{"formula": "zincblende boron nitride", "case": "Cu_i, defect charge of -1", "xc": "PBEsol (partly with r2SCAN force constants) + T-matrix", "remark": "not checked against measurements; the defect's scattering is probably a little low; a weak resonance can come from the cell's size; from a small supercell, whose images affect the defect strongly", "phonon frequency at the scattering resonance [THz]": 5.2}
{"formula": "amorphous Al2O3", "case": "one Kr atom", "xc": "PBE0-D3(BJ) on r2SCAN+rVV10 geometries", "remark": "not checked against measurements; a learned potential made the glass", "E(host + gas) − E(host) − E(free gas) at the most stable site (median of 5 cells) [eV]": 1.60}
{"formula": "dissociative (e,2e) reaction of gas-phase AlH3(C2H4) leading to neutral AlH2(C2H4) and the H⁺ ion", "xc": "r2SCAN-D4//ωB97X-D3(BJ)", "remark": "not checked against measurements", "thermodynamic threshold energy at 0 K [eV]": 16.22}
{"formula": "bare Cu(111)", "case": "reaction BuSH → SH* + C4H9* (BuSH = butanethiol), 0.88 nm² cell, gas at 10 Pa", "xc": "transition-state theory on rev-vdW-DF2//r2SCAN+rVV10", "remark": "this method missed its lab check on sticking probabilities; with estimated vibrations", "log10 of the surface reaction rate constant relative to the adsorbed state, k in s⁻¹, T = 250 °C": 3.2}
{"formula": "the aqueous reaction HBr + Ga(OH)2(PH2)(H2O) → PH3 + GaBr(OH)2(H2O)", "case": "undissociated molecules at 1 mol/L in pure water, no explicit solvent", "xc": "PBE0-D3(BJ)/SMD//B3LYP-D4", "remark": "checked against only a few measurements", "reaction free energy at 25 °C [kJ mol⁻¹]": -86.5}
{"formula": "model native oxide of W: a-WO3, 4.1 OH nm⁻²", "case": "methoxo(methyl)bis(methylcyclopentadienyl)hafnium adsorbed, surface cell area 1.46 nm², p = 10 Pa", "xc": "transition-state theory on rev-vdW-DF2//r2SCAN+rVV10", "remark": "not checked against measurements; one patch of a glass that a learned potential made", "log10(θ) at adsorption-desorption equilibrium for the intact molecule, 250 °C, reactions ignored": -7.3}
{"formula": "reaction Ir(acac)3(g) + 6 HCHO(g) → Ir(s) + 9/2 C2H4(g) + 12 CO(g) + 15/2 H2(g)", "case": "acac: acetylacetonate", "xc": "r2SCAN+rVV10//rev-vdW-DF2", "remark": "this method missed its lab check, putting depositions too far uphill", "reaction energy without zero-point or thermal corrections [eV]": 13.64, "reaction free energy ΔG(T = 200 °C, pi = 1 bar for each gas) [eV]": -0.36, "reaction free energy ΔG(T = 300 °C, pi = 1 bar for each gas) [eV]": -2.82, "reaction free energy ΔG(T = 400 °C, pi = 1 bar for each gas) [eV]": -5.29}
{"formula": "gadolinium-doped wurtzite AlN (25% of cation sites)", "case": "σ = 0, single SQS configuration, Al36Gd12N48", "xc": "r2SCAN+rVV10", "mean net Bader charge of Al [e]": 2.48, "mean net Bader charge of Gd [e]": 1.86, "mean net Bader charge of N [e]": -2.33}
{"formula": "zinc-blende GaP", "sg": "F-43m", "case": "O on P's site, in its lowest form at each charge", "experimental value": "GaP (F-43m): defect level above the valence band 1.4515 eV (single crystal, for O, donor, zero-phonon photoneutralization threshold, near liquid He temperature, photoluminescence excitation)", "xc": "r²SCAN", "remark": "not checked against measurements", "(+/0) thermodynamic transition level above the valence band edge [eV]": 1.04, "dε(+1/0)/dP, referenced to the VBM [meV/GPa]": -14, "shift per unit pressure of the (+1/0) trap depth measured from the conduction band edge, EC − ET [meV/GPa]": -5}
{"formula": "β-Si3N4(0001) with 6.0 NH2 and 6.0 NH per nm²", "case": "band of the antisymmetric N-H stretch of weakly hydrogen-bonded NH2 bonded to Si (3 modes per cell) at the reacting site before the step N-H* + Si(nPr)Cl3 → N-Si(nPr)Cl2* + HCl, 1.5 nm² cell", "xc": "rev-vdW-DF2", "remark": "not checked against measurements", "out-of-plane IR intensity per cell [km/mol]": 11}
{"formula": "amorphous SiO2", "case": "reaction Si-O + CH3OH → Si-OCH3 + H-O of one molecule with one Si-O bond, at one 1.63 Å bond picked as typical, with the attacked Si bonded to 4 O, and the leaving O to 2 Si at an angle of 126° to the bond", "xc": "r2SCAN+rVV10", "remark": "barely checked against measurements; a learned potential made the glass; probably about 0.2 eV too low, to judge by coupled cluster on molecules; the highest of 2 saddles", "ΔE‡ (relative to the separated gas molecule and glass) [eV]": 1.28, "transition-state energy above the molecule's lowest state beside the bond [eV]": 1.20}
{"formula": "aqueous-phase hydrolysis by H2O of the Si–O bond of the SiO_xN_y model cluster Si(OSiH3)2(NH2)-OSiH3", "case": "in pure water, 3 extra waters treated explicitly, associative pathway other than the most favorable one found", "xc": "ωB97M-V/SMD//B3LYP-D4", "remark": "this method missed its lab check", "Δ‡G at 25 °C (greatest increase from the reactants or any preceding local minimum) [kJ mol⁻¹]": 84.0}
{"formula": "substitutional nitrogen impurity (N_O) in amorphous In-Ga-Zn-O of composition In:Ga:Zn = 5:1:6", "case": "at an O site with original In–O bond lengths of 2.14, 2.20 and 2.21 Å", "xc": "HSE", "remark": "a learned potential made the glass; not checked against measurements, and a related check on crystals missed; a single hole may be bound too weakly; one site in one model", "donor ionization energy (+/0) [eV]": -0.10, "(0/-) thermodynamic transition level below the conduction band edge [eV]": 0.51, "(+/0) thermodynamic transition level above the valence band edge [eV]": 2.27, "acceptor ionization energy (0/-) [eV]": 1.66}
{"formula": "anation of aqueous [Ni(H2O)6]²⁺ by I⁻ yielding [NiI(H2O)5]⁺ + H2O", "xc": "r2SCAN-D4/SMD//B3LYP-D4 with no outer waters", "remark": "the same calculation in ωB97M-V/SMD missed its lab check; the method's mean absolute error on like measurements is 8.8 log units", "log10 of the stability constant at 25 °C": 4.5}
{"formula": "the gas-phase dissociative ionization e⁻ + GaMeCl → GaCl⁺ + CH3 + 2 e⁻", "xc": "ωB97M-V//ωB97X-D3(BJ)", "remark": "not checked against measurements", "thermodynamic threshold energy at 0 K [eV]": 10.73}
{"formula": "cleavage of the Ge–O bond in GeH3-OH by aqueous HCl", "case": "3 additional explicit water molecules, 1 M preassociated etchant, associative pathway", "xc": "DLPNO-CCSD(T)/CBS//B3LYP-D4 plus ωB97M-V/SMD solvation", "remark": "this method missed its lab check; no saddle was found, so a constrained structure stands in for it", "ΔG_TS2 relative to the free reactants (Ge-O breaking, T = 25 °C) [kJ mol⁻¹]": -7.0}
{"formula": "graphite(0001) surface", "case": "one impact of a neutral 14 eV Ar atom, approach at 60° from perpendicular, extrapolated incoming path passing two first-layer C atoms at 1.38 and 1.31 Å, target temperature 0 K, depth increasing inward from the highest host atom", "xc": "r2SCAN molecular dynamics", "remark": "one trajectory, not a mean", "potential energy change at 1.3 fs [eV]": -0.03, "potential energy change at 9.2 fs [eV]": 0.01, "potential energy change at 17.1 fs [eV]": 0.20, "potential energy change at 25.1 fs [eV]": 0.74, "potential energy change at 33.4 fs [eV]": 1.64, "potential energy change at 42.1 fs [eV]": 2.57}
{"formula": "the gas-phase reaction AlEtCl2 → AlHCl2 + C2H4", "xc": "PBE0-D3(BJ)", "remark": "the same calculation in ωB97M-V missed its lab check", "HTS − H_reactants at 298 K, single step [kJ mol⁻¹]": 148.1, "one-step activation entropy at 298 K and 1 bar [J/(mol K)]": -20}
{"formula": "gas-phase DEA reaction LaCl2I + e⁻ → LaClI⁻ + Cl", "xc": "B2GP-PLYP-D3(BJ)//ωB97X-D3(BJ)", "remark": "not checked against measurements", "thermodynamic threshold energy at 0 K [eV]": 3.82}
{"formula": "gas-phase reaction SbH2(NiPr2) → SbH2 + NiPr2", "xc": "a collision-limit estimate on CCSD(T)//PBE0-D3(BJ)", "remark": "not checked against measurements", "upper-bound log10 k(p→∞) at 200 °C, with k in s⁻¹": -2.9, "upper-bound log10 k(p→∞) at 300 °C, with k in s⁻¹": 0.9, "upper-bound log10 k(p→∞) at 400 °C, with k in s⁻¹": 3.5}
{"formula": "tetragonal BTO (BaTiO3)", "sg": "P4mm", "case": "tetragonal perovskite structure, in shear on (001) along [010], other stresses relaxed", "xc": "r²SCAN", "remark": "in r2SCAN the structure is unstable, or nearly so, even before it's strained", "deformation energy (1.4% strain in shear) [meV per atom]": -1.3, "deformation energy (1.92% strain in shear) [meV per atom]": -0.7, "deformation energy (2.4% strain in shear) [meV per atom]": 0.0, "deformation energy (3.5% strain in shear) [meV per atom]": 2.3, "deformation energy (7% strain in shear) [meV per atom]": 16.5, "deformation energy (10.5% strain in shear) [meV per atom]": 39.1}
{"formula": "gaseous SeHEt", "case": "name: ethylhydridoselenium", "xc": "PBE0-D3(BJ)//ωB97X-D3(BJ)", "remark": "not checked against measurements", "adiabatic ionization energy [eV]": 8.68}
{"formula": "MoS2 (3 layers, stacking AbA/CaC/AbA)", "case": "sites labeled bottom to top, uppercase for anions, carriers induced equally by top and bottom gates, Fermi-Dirac occupations at 300 K, frozen geometry", "xc": "rev-vdW-DF2", "remark": "not checked against measurements; rough if the carriers fill a light pocket", "Fermi level (VBM set to zero) when doped with 3×10¹³ holes per square centimetre [meV]": -83, "Fermi level (VBM set to zero) when doped with 1×10¹³ holes per square centimetre [meV]": -16, "Fermi level (VBM set to zero) when doped with 0.3×10¹³ holes per square centimetre [meV]": 25, "Fermi level (CBM set to zero) when doped with 0.3×10¹³ electrons per square centimetre [meV]": -76, "Fermi level (CBM set to zero) when doped with 1×10¹³ electrons per square centimetre [meV]": -43, "Fermi level (CBM set to zero) when doped with 3×10¹³ electrons per square centimetre [meV]": -10}
{"formula": "rutile-based superlattice of TiO2 and ZrO2 layered parallel to the (100) plane", "case": "1 and 1 cation planes in turn, stress-free, space group Cmc21, the ideal rutile cell's axes", "xc": "r2SCAN+rVV10", "remark": "not checked against measurements; the cell is polar, so this may be a frozen ferroelectric's response; undoped rutile TiO2 comes out much too soft", "ionic polarization calculated from formal charges [μC cm⁻²]": 22.5}
{"formula": "aqueous cleavage of the Si-H bond of Si(SiH3)3-H (a cluster model of silicon) by two HF", "case": "microsolvated by 3 additional H2O, c(preassociated etchant) = 1 mol/L, direct path without an adduct", "xc": "PBE0-D3(BJ)/SMD//B3LYP-D4", "remark": "this method missed its lab check", "Δ‡G at 25 °C (greatest increase from the reactants or any preceding local minimum) [kJ mol⁻¹]": 101.0, "log10 k (Eyring, per bond, k in s⁻¹, 25 °C, 1 M preassociated etchant)": -4.9}
{"formula": "CH3CCH adsorbed on Ru(10-11)", "xc": "optB88-vdW//rev-vdW-DF2", "remark": "the same calculation in rev-vdW-DF2 missed its lab check", "Ead (negative = bound) [eV]": -3.14, "formation energy with CH4(g) and H2(g) as reference states [eV]": 1.63}
{"formula": "aqueous cleavage of the Si-O bond of Si(OCH3)2(CH=CH2)-OCH3 by acid hydrolysis with H3O⁺", "case": "3 additional explicit water molecules, 1 M etchant, associative mechanism", "xc": "ωB97M-V/C-PCM//B3LYP-D4", "remark": "this method missed its lab check; probably too high, as the hydronium must stay beside the bond", "free energy of the pre-reaction complex with respect to the isolated reactants at 25 °C [kJ mol⁻¹]": 23.2, "free energy of TS1 (Si–O formation with H transfer) relative to the isolated reactants at 25 °C [kJ mol⁻¹]": 77.7, "relative Gibbs energy of the intermediate adduct (25 °C, separated reactants taken as zero) [kJ mol⁻¹]": 65.1, "ΔG(TS2, Si–O cleavage + H transfer) vs. separated reactants at 25 °C [kJ mol⁻¹]": 66.7, "product-complex free energy at 25 °C, referenced to the free reactants [kJ mol⁻¹]": 19.0}
{"formula": "wurtzite Al0.67Sc0.33N with Ge on 18.8% of the cation sites and compensating vacancies on 6.25% of the cation sites", "case": "stress-free, one quasi-random Al20Sc16Ge9N48 cell, single domain", "xc": "HSE", "remark": "not checked against measurements", "e33 [C/m²]": 2.56, "e31 [C/m²]": -0.47, "e15 [C/m²]": -0.20, "clamped-film piezoelectric coefficient e31,f [C/m²]": -1.98}
{"formula": "amorphous In-Ga-O with In:Ga = 1:1", "case": "In atom (with a share of the trapped electrons; neighbours O at 2.08, 2.14 and 2.16 Å; nearest metal In at 2.73 Å; 2.53 Å from the defect) at interstitial H (charge -1; as a hydroxyl; nearest metals Ga at 2.3 Å, In at 2.5 Å, In at 2.8 Å, In at 3.1 Å and In at 3.4 Å)", "xc": "r2SCAN ΔSCF", "remark": "not checked against measurements; a learned potential made the glass; metals trap two of the electrons, and in HSE06 such forms are almost never as stable as charge +1; includes a lasting rearrangement of the glass; without the cell's charged background, about 0.2 eV higher per unit of positive charge", "In 3d XPS binding energy shift vs. the mean over In atoms in the defect-free film [eV]": -0.79}
{"formula": "amorphous HfSiO4", "case": "one H2O molecule", "xc": "rev-vdW-DF2 on r2SCAN+rVV10 geometries", "remark": "not checked against measurements; a learned potential made the glass; for the intact gas, which may also react with the glass; in some cells a lower path may be missing, or the barrier is only a lower bound for its path, or the gas only turns or shifts at the saddle, or one of the path's saddles is unconfirmed, so the barrier may be too low", "median Ea for permeation (highest transition state on the easiest route through the glass vs. the free gas, n = 5 cells) [eV]": 0.58, "median diffusion activation energy ED (5 cells, maximum along the most favourable pathway through the glass, measured from the most stable site) [eV]": 1.64}
{"formula": "clean (10-10) surface of AlN", "case": "reaction NH3(g) → NH2* + H* (dissociative adsorption; NH2 goes to the Al atom and H to the N atom) at two top atoms that surface each other across a trough (bare Al and bare N), surface supercell of 1.23 nm²", "xc": "HSE06-D3(BJ)//r2SCAN+rVV10", "remark": "not checked against measurements", "adsorption energy prior to reaction, negative for binding [eV]": -1.96, "energy of the product relative to the separated reactants [eV]": -2.10}
{"formula": "bulk CoCl2", "sg": "R-3m", "case": "etch reaction CoCl2(s) + 2 THF(g) → CoCl2(THF)2(g)", "xc": "HSE06-D3(BJ)//r2SCAN+rVV10", "remark": "only r2SCAN+rVV10 has a lab check's verdict", "energy of the overall reaction per atom removed [eV]": 0.39}